Q: What does PBE give for Sc3In2N5 (space group C2/m) (remark: doubtful: the differences between the cells may be largely numerical noise or rounding)?
A: The hole mass (harmonic mean over directions) is 0.513 m_e.

Task: estimate the PBE result for trigonal CaGaSiH (space group P3m1) (on the lattice of CaGaGeH) (remark: without LO-TO splitting).
Answer: highest zone-center phonon frequency 1126 cm⁻¹

Task: estimate the r2SCAN result for Ta4WCN4 (space group P3m1).
Answer: computed band gap 0.00 eV

Task: estimate the PET-OMat-S (machine-learned potential) result for trigonal TaWN<sub>2</sub> (space group P3m1) (+3% biaxial strain in the (11-20) plane, other dimensions held).
Answer: energy relative to the unstrained cell 41.86 meV/atom and mean in-plane stress, positive in tension 16.97 GPa

Task: estimate the PBEsol result for Pt2GeSi (space group Pmc21).
Answer: volume 15.6 Å³ per atom

Q: What does LDA give for rhombohedral Al<sub>2</sub>PAs (space group R3m) (at 4 GPa)?
A: The hole mass (harmonic mean over directions) is 0.288 m_e.

Q: What does PBE give for La2FeAlO6 (space group C2/m)?
A: The net magnetic moment is 0.50 μB per atom.

Q: What does PBEsol give for KLiTa2O6 (space group R32)?
A: The mean electron effective mass is 0.48 electron masses.